* nickel disilicide [Fm-3m], In impurity, chemical potentials bounded by the elemental phases or spontaneous vacancy formation, competing compounds not considered: PBEsol on r²SCAN geometries (remark: the same calculation in r2SCAN missed its lab check; this route is in doubt) Q (V_Si mechanism, equilibrium, Ni-rich, from the most stable site) 1.11 eV, activation energy for Si-vacancy-mediated diffusion at equilibrium under Si-rich conditions, referenced to the most stable site 1.79 eV